gaseous MoCl5(OtBu) by PBE0-D3(BJ) => shortest center-to-ligand Mo-Cl distance 2.292 Å, longest Mo–Cl coordination distance at the Mo center 2.327 Å, r(Mo-O) between the central atom and the ligand 1.775 Å, central Mo atomic charge from intrinsic atomic orbitals 1.40 e, net Bader charge on the Mo center 2.46 e
gaseous MoCl5(NH2) by PBE0-D3(BJ) => shortest center-to-ligand Mo-Cl distance 2.280 Å, longest Mo–Cl coordination distance at the Mo center 2.303 Å, r(Mo-N) between the central atom and the ligand 1.928 Å, central Mo atomic charge from intrinsic atomic orbitals 1.33 e, net Bader charge on the Mo center 2.35 e
gaseous MoCl5(OH)⁻, doublet, anion of: pentachloro(hydroxo)molybdenum by ωB97X-D3(BJ) => minimum Mo–Cl distance between central atom and ligand 2.299 Å, maximum centre-to-ligand Mo–Cl distance 2.458 Å, molybdenum–oxygen distance 1.828 Å, smallest Cl–Mo–Cl bond angle 83 deg, maximum Cl–Mo–Cl valence angle 176 deg, θ$_{min}$(Cl–Mo–O) 78 deg
gaseous MoCl3(OiPr), name: trichloro(isopropoxo)molybdenum by ωB97X-D3(BJ) => minimum Mo–Cl distance between central atom and ligand 2.242 Å, maximum centre-to-ligand Mo–Cl distance 2.254 Å, molybdenum–oxygen distance 1.826 Å, smallest Cl–Mo–Cl bond angle 104 deg, maximum Cl–Mo–Cl valence angle 109 deg, θ$_{min}$(Cl–Mo–O) 107 deg
gaseous MoCl3(OMe)⁺, doublet, cation of: trichloro(methoxo)molybdenum by ωB97X-D3(BJ) => minimum Mo–Cl distance between central atom and ligand 2.167 Å, maximum centre-to-ligand Mo–Cl distance 2.178 Å, molybdenum–oxygen distance 1.758 Å, smallest Cl–Mo–Cl bond angle 104 deg, maximum Cl–Mo–Cl valence angle 111 deg, θ$_{min}$(Cl–Mo–O) 106 deg
gaseous MoCl5(hmds), hmds: bis(trimethylsilyl)amido by PBE0-D3(BJ) => shortest center-to-ligand Mo-Cl distance 2.306 Å, longest Mo–Cl coordination distance at the Mo center 2.372 Å, r(Mo-N) between the central atom and the ligand 1.861 Å, central Mo atomic charge from intrinsic atomic orbitals 1.33 e, net Bader charge on the Mo center 2.31 e
gaseous [MoCl5]2 by PBE0-D3(BJ) (remark: a ground state's spin is unsure) => shortest center-to-ligand Mo-Cl distance 2.247 Å, longest Mo–Cl coordination distance at the Mo center 2.525 Å, central Mo atomic charge from intrinsic atomic orbitals 1.19 e, net Bader charge on the Mo center 2.14 e, through-space distance between the two central atoms 3.807 Å
gaseous MoCl5(OMe2)⁻, triplet, anion of: pentachloro(dimethyl ether)molybdenum by ωB97X-D3(BJ) => minimum Mo–Cl distance between central atom and ligand 2.260 Å, maximum centre-to-ligand Mo–Cl distance 2.389 Å, molybdenum–oxygen distance 2.274 Å, smallest Cl–Mo–Cl bond angle 88 deg, maximum Cl–Mo–Cl valence angle 176 deg, θ$_{min}$(Cl–Mo–O) 80 deg
gaseous MoCl5(NH2)⁻, doublet, anion of: amidopentachloromolybdenum by ωB97X-D3(BJ) => minimum Mo–Cl distance between central atom and ligand 2.330 Å, maximum centre-to-ligand Mo–Cl distance 2.402 Å, molybdenum–nitrogen distance 1.902 Å, smallest Cl–Mo–Cl bond angle 85 deg, maximum Cl–Mo–Cl valence angle 172 deg, θ$_{min}$(Cl–Mo–N) 86 deg
gaseous Mo(tBu)Cl5⁻, doublet, rearranged, anion of: (tert-butyl)pentachloromolybdenum by ωB97X-D3(BJ) (remark: lacks the spin-orbit correction) => shortest molybdenum–chlorine distance 2.327 Å
gaseous MoCl5⁺, singlet, cation of: molybdenum pentachloride by ωB97X-D3(BJ) => minimum Mo–Cl distance between central atom and ligand 2.174 Å, maximum centre-to-ligand Mo–Cl distance 2.219 Å, smallest Cl–Mo–Cl bond angle 90 deg, maximum Cl–Mo–Cl valence angle 180 deg
gaseous MoCl5(NMe3)⁺, triplet, in loosely held pieces, cation of: pentachloro(trimethylamine)molybdenum by ωB97X-D3(BJ) => shortest molybdenum–chlorine distance 2.144 Å, molybdenum–nitrogen distance 4.105 Å
gaseous MoCl5(NH3) by PBE0-D3(BJ) => shortest center-to-ligand Mo-Cl distance 2.211 Å, longest Mo–Cl coordination distance at the Mo center 2.304 Å, r(Mo-N) between the central atom and the ligand 2.288 Å, central Mo atomic charge from intrinsic atomic orbitals 1.24 e, net Bader charge on the Mo center 2.16 e
gaseous MoCl3(NEtMe), name: trichloro(ethylmethylamido)molybdenum by ωB97X-D3(BJ) => minimum Mo–Cl distance between central atom and ligand 2.265 Å, maximum centre-to-ligand Mo–Cl distance 2.276 Å, molybdenum–nitrogen distance 1.868 Å, smallest Cl–Mo–Cl bond angle 99 deg, maximum Cl–Mo–Cl valence angle 124 deg, θ$_{min}$(Cl–Mo–N) 102 deg
gaseous MoCl4I, name: tetrachloroiodomolybdenum by ωB97X-D3(BJ) => minimum Mo–Cl distance between central atom and ligand 2.214 Å, maximum centre-to-ligand Mo–Cl distance 2.285 Å, molybdenum–iodine distance 2.541 Å, smallest Cl–Mo–Cl bond angle 90 deg, maximum Cl–Mo–Cl valence angle 178 deg, θ$_{min}$(Cl–Mo–I) 89 deg
gaseous MoCl3(OiPr)⁻, quartet, anion of: trichloro(isopropoxo)molybdenum by ωB97X-D3(BJ) => minimum Mo–Cl distance between central atom and ligand 2.327 Å, maximum centre-to-ligand Mo–Cl distance 2.405 Å, molybdenum–oxygen distance 1.897 Å, smallest Cl–Mo–Cl bond angle 97 deg, maximum Cl–Mo–Cl valence angle 148 deg, θ$_{min}$(Cl–Mo–O) 96 deg